DFT results

r²SCAN predicts that BaPt2In3 in #12 has an In 5p electron count per atom (filled states) of 2.2 and a centroid of the occupied In 5p PDOS (E_F = 0) of -3.19 eV.

r²SCAN predicts that Ti2NbIr5 in #55 has a Ti 3d electron count per atom (filled states) of 2.8, a centroid of the occupied Ti 3d PDOS (E_F = 0) of -2.79 eV, a Nb 4d electron count per atom (filled states) of 4.1, a centroid of the occupied Nb 4d PDOS (E_F = 0) of -3.38 eV, an Ir 5d electron count per atom (filled states) of 7.9 and a centroid of the occupied Ir 5d PDOS (E_F = 0) of -3.44 eV.

r2SCAN+U gives CoCrGeO6 in #102 a Co 3d electron count per atom (filled states) of 7.1, a centroid of the occupied Co 3d PDOS (E_F = 0) of -2.92 eV, a Cr 3d electron count per atom (filled states) of 3.9, a centroid of the occupied Cr 3d PDOS (E_F = 0) of -3.63 eV, a Ge 4s electron count per atom (filled states) of 0.6 and a centroid of the occupied Ge 4s PDOS (E_F = 0) of -8.30 eV.

r²SCAN gives CuPdTe2 in #12 a Cu 3d electron count per atom (filled states) of 9.7, a centroid of the occupied Cu 3d PDOS (E_F = 0) of -2.97 eV, a Pd 4d electron count per atom (filled states) of 9.3, a centroid of the occupied Pd 4d PDOS (E_F = 0) of -3.11 eV, a Te 5s electron count per atom (filled states) of 1.9 and a centroid of the occupied Te 5s PDOS (E_F = 0) of -11.62 eV.

r²SCAN predicts that Zr3RhIrIn3 in #174 has a Zr 4d electron count per atom (filled states) of 3.0, a centroid of the occupied Zr 4d PDOS (E_F = 0) of -2.54 eV, a Rh 4d electron count per atom (filled states) of 8.3, a centroid of the occupied Rh 4d PDOS (E_F = 0) of -2.90 eV, an Ir 5d electron count per atom (filled states) of 7.9 and a centroid of the occupied Ir 5d PDOS (E_F = 0) of -3.25 eV.

r²SCAN predicts that Ba2Au4GeSi3 in P-4m2 has a Ba 5p electron count per atom (filled states) of 6.0, a centroid of the occupied Ba 5p PDOS (E_F = 0) of -13.23 eV, an Au 5d electron count per atom (filled states) of 9.6, a centroid of the occupied Au 5d PDOS (E_F = 0) of -5.15 eV, a Ge 4s electron count per atom (filled states) of 1.7 and a centroid of the occupied Ge 4s PDOS (E_F = 0) of -8.27 eV.

r²SCAN predicts that Ca3Ag5F12 in #189 has an Ag 4d electron count per atom (filled states) of 9.8, a centroid of the occupied Ag 4d PDOS (E_F = 0) of -1.08 eV, a F 2p electron count per atom (filled states) of 5.7 and a centroid of the occupied F 2p PDOS (E_F = 0) of -3.31 eV.

r²SCAN predicts that BiZnIn2O6 in #146 has a Bi 6s electron count per atom (filled states) of 1.5, a band center ε_6s − E_VBM of occupied Bi states of -9.20 eV, a Bi 6p electron count per atom (filled states) of 1.2, a band center ε_6p − E_VBM of occupied Bi states of -4.80 eV, a Zn 3d electron count per atom (filled states) of 9.9 and a band center ε_3d − E_VBM of occupied Zn states of -5.43 eV.

r2SCAN+rVV10 predicts that TlHgCdCl5 in #15 has a Tl 6s electron count per atom (filled states) of 2.0, a band center ε_6s − E_VBM of occupied Tl states of -2.59 eV, a Tl 6p electron count per atom (filled states) of 0.7, a Hg 5d electron count per atom (filled states) of 10, a band center ε_5d − E_VBM of occupied Hg states of -5.37 eV and a Cd 4d electron count per atom (filled states) of 10.

r²SCAN gives Y4HfP5 in I4/mmm an Y 4d electron count per atom (filled states) of 2.0, a Hf 5d electron count per atom (filled states) of 2.8, a P 3p electron count per atom (filled states) of 4.0 and a centroid of the occupied P 3p PDOS (E_F = 0) of -3.02 eV.

r²SCAN predicts that Tl2AgBiF6 in #12 has a Bi 6s electron count per atom (filled states) of 1.8, a band center ε_6s − E_VBM of occupied Bi states of -8.61 eV, a Bi 6p electron count per atom (filled states) of 1.0, a band center ε_6p − E_VBM of occupied Bi states of -5.49 eV, a F 2p electron count per atom (filled states) of 5.6 and a band center ε_2p − E_VBM of occupied F states of -4.14 eV.

r²SCAN gives CaLa2Cu in Cmcm a La 5d electron count per atom (filled states) of 2.6, a centroid of the occupied La 5d PDOS (E_F = 0) of -1.20 eV, a La 4f electron count per atom (filled states) of 0.1, a centroid of the occupied La 4f PDOS (E_F = 0) of -1.15 eV, a Cu 3d electron count per atom (filled states) of 9.7 and a centroid of the occupied Cu 3d PDOS (E_F = 0) of -3.27 eV.

r²SCAN gives MgPtGa5 in P4/mmm a Pt 5d electron count per atom (filled states) of 8.9, a centroid of the occupied Pt 5d PDOS (E_F = 0) of -4.48 eV, a Ga 4s electron count per atom (filled states) of 1.2, a centroid of the occupied Ga 4s PDOS (E_F = 0) of -6.41 eV, a Ga 4p electron count per atom (filled states) of 2.1 and a centroid of the occupied Ga 4p PDOS (E_F = 0) of -4.24 eV.

r2SCAN+rVV10 predicts that Ba5Bi2AsO in Cmc21 has a Ba 5p electron count per atom (filled states) of 5.9, a centroid of the occupied Ba 5p PDOS (E_F = 0) of -13.10 eV, a Bi 6s electron count per atom (filled states) of 1.9, a centroid of the occupied Bi 6s PDOS (E_F = 0) of -9.54 eV, a Bi 6p electron count per atom (filled states) of 4.6 and a centroid of the occupied Bi 6p PDOS (E_F = 0) of -0.90 eV.

r2SCAN+rVV10 gives ZnTi2Sn2O7 in #15 a Zn 3d electron count per atom (filled states) of 9.9, a band center ε_3d − E_VBM of occupied Zn states of -4.88 eV, a Ti 3d electron count per atom (filled states) of 2.1, a band center ε_3d − E_VBM of occupied Ti states of -3.45 eV, a Sn 5s electron count per atom (filled states) of 1.6 and a band center ε_5s − E_VBM of occupied Sn states of -3.49 eV.

r2SCAN+rVV10 gives K8CaPo6 in #121 a K 3p electron count per atom (filled states) of 6.0, a centroid of the occupied K 3p PDOS (E_F = 0) of -13.84 eV, a Po 6p electron count per atom (filled states) of 5.1 and a centroid of the occupied Po 6p PDOS (E_F = 0) of -0.73 eV.

r²SCAN predicts that YAuO3 in #11 has an Y 4d electron count per atom (filled states) of 1.2, a band center ε_4d − E_VBM of occupied Y states of -3.19 eV, an Au 5d electron count per atom (filled states) of 8.8, a band center ε_5d − E_VBM of occupied Au states of -4.20 eV, an O 2p electron count per atom (filled states) of 4.9 and a band center ε_2p − E_VBM of occupied O states of -2.84 eV.

r2SCAN+rVV10 predicts that La3AgO in #62 has an O 2p electron count per atom (filled states) of 4.7 and a centroid of the occupied O 2p PDOS (E_F = 0) of -5.21 eV.

r²SCAN gives PdPt2Cu2 in #65 a Pd 4d electron count per atom (filled states) of 9.4, a centroid of the occupied Pd 4d PDOS (E_F = 0) of -2.65 eV, a Pt 5d electron count per atom (filled states) of 9.0, a centroid of the occupied Pt 5d PDOS (E_F = 0) of -3.12 eV, a Cu 3d electron count per atom (filled states) of 9.7 and a centroid of the occupied Cu 3d PDOS (E_F = 0) of -2.35 eV.

r²SCAN gives Ni2ZnGa in #123 a Ga 4p electron count per atom (filled states) of 2.8 and a centroid of the occupied Ga 4p PDOS (E_F = 0) of -4.49 eV.

r²SCAN gives Sc2ZrOs3Si3 in #38 a Si 3p electron count per atom (filled states) of 3.0 and a centroid of the occupied Si 3p PDOS (E_F = 0) of -3.89 eV.

r2SCAN+rVV10 gives GaHf2Te4 in C2/m a Ga 4s electron count per atom (filled states) of 1.9, a centroid of the occupied Ga 4s PDOS (E_F = 0) of -4.69 eV, a Ga 4p electron count per atom (filled states) of 1.3, a Hf 5d electron count per atom (filled states) of 2.9, a Te 5s electron count per atom (filled states) of 1.7 and a centroid of the occupied Te 5s PDOS (E_F = 0) of -11.81 eV.

r²SCAN predicts that YScInGa in #99 has an In 5p electron count per atom (filled states) of 2.3, a centroid of the occupied In 5p PDOS (E_F = 0) of -2.58 eV, a Ga 4s electron count per atom (filled states) of 1.2, a centroid of the occupied Ga 4s PDOS (E_F = 0) of -6.63 eV, a Ga 4p electron count per atom (filled states) of 2.3 and a centroid of the occupied Ga 4p PDOS (E_F = 0) of -2.43 eV.

r²SCAN gives SrP2O6 in #14 a P 3p electron count per atom (filled states) of 1.1, a band center ε_3p − E_VBM of occupied P states of -5.40 eV, an O 2p electron count per atom (filled states) of 5.1 and a band center ε_2p − E_VBM of occupied O states of -2.51 eV.

r2SCAN+rVV10 gives Au3Sn2Sb2 in C2/m a Sb 5s electron count per atom (filled states) of 1.8, a centroid of the occupied Sb 5s PDOS (E_F = 0) of -9.59 eV, a Sb 5p electron count per atom (filled states) of 3.4 and a centroid of the occupied Sb 5p PDOS (E_F = 0) of -3.63 eV.

r²SCAN gives V2AsN in #194 a N 2p electron count per atom (filled states) of 4.2 and a centroid of the occupied N 2p PDOS (E_F = 0) of -6.03 eV.

r²SCAN predicts that Pd2Au2Zn3 in #12 has a Pd 4d electron count per atom (filled states) of 9.6, a centroid of the occupied Pd 4d PDOS (E_F = 0) of -3.16 eV, an Au 5d electron count per atom (filled states) of 9.8, a centroid of the occupied Au 5d PDOS (E_F = 0) of -4.87 eV, a Zn 3d electron count per atom (filled states) of 10 and a centroid of the occupied Zn 3d PDOS (E_F = 0) of -7.60 eV.

r²SCAN gives LuAlO3 in #194 a Lu 5d electron count per atom (filled states) of 1.2, a band center ε_5d − E_VBM of occupied Lu states of -3.38 eV, a Lu 4f electron count per atom (filled states) of 14, a band center ε_4f − E_VBM of occupied Lu states of -1.84 eV, an Al 3p electron count per atom (filled states) of 0.7 and a band center ε_3p − E_VBM of occupied Al states of -4.09 eV.

r2SCAN+U gives weberite Na2NiGaF7 a F 2p electron count per atom (filled states) of 5.7 and a band center ε_2p − E_VBM of occupied F states of -3.20 eV.

r²SCAN gives Ni4Cu in #71 a Ni 3d electron count per atom (filled states) of 8.8, a centroid of the occupied Ni 3d PDOS (E_F = 0) of -2.18 eV, a Cu 3d electron count per atom (filled states) of 9.7 and a centroid of the occupied Cu 3d PDOS (E_F = 0) of -3.07 eV.

r²SCAN gives Tb3O2(SeO3)2Cl in Pnma a Tb 5d electron count per atom (filled states) of 1.2, a band center ε_5d − E_VBM of occupied Tb states of -2.73 eV, a Se 4p electron count per atom (filled states) of 2.1, a band center ε_4p − E_VBM of occupied Se states of -4.98 eV, a Cl 3p electron count per atom (filled states) of 5.5 and a band center ε_3p − E_VBM of occupied Cl states of -1.90 eV.

r2SCAN+U predicts that RbCoVF6 in #15 has a F 2p electron count per atom (filled states) of 5.7 and a band center ε_2p − E_VBM of occupied F states of -5.08 eV.